First-principles data

With spin-polarized r2SCAN+rVV10 on geometries relaxed without spin, we obtain for a short-circuited Mo(110)/Hf$_{0.5}$Zr$_{0.5}$O$_2$(001)/Mo(110) capacitor with a polar Pca2_1 film (8 cation planes thick, ordered alloy, bcc Mo strained to fit the film, abrupt single-domain model, polarization counted from cubic fluorite, with V in place of all the outermost cations and 1/2 O added for each outermost cation at its top interface, at the bottom electrode) (remark: the same calculation in r2SCAN+rVV10 missed its lab check; sensitive to spin; includes any change in the interface's bonding) a change in the electron barrier on polarization switching (pointing away from the electrode minus toward it) of 0.23 eV. Calculations on (0001)-oriented wurtzite Al$_{0.67}$Sc$_{0.33}$N between shorted (110)-oriented molybdenum electrodes (8 cation planes thick, ordered alloy with zigzag chains of the rarer cation, bcc Mo strained to fit the film, abrupt single-domain model, with Ta in place of the metal of the electrode's first plane at its top interface, at the top electrode) with LDA on r2SCAN+rVV10 geometries (remark: the same calculation in r2SCAN+rVV10 missed its lab check; includes any change in the interface's bonding) yield a change in the electron barrier on polarization switching (pointing away from the electrode minus toward it) of -0.59 eV. Calculations on a short-circuited Mo(110)/ZrO$_2$(001)/Mo(110) capacitor with a polar Pca2_1 film (8 cation planes thick, bcc Mo strained to fit the film, abrupt single-domain model, polarization counted from cubic fluorite, with 1/2 O removed and 1/2 N added for each outermost cation at its top interface, at the top electrode) with r2SCAN+rVV10 (remark: this method missed its lab check; includes any change in the interface's bonding) yield a change in the electron barrier on polarization switching (pointing away from the electrode minus toward it) of 0.68 eV and an effective screening length of 0.061 Å.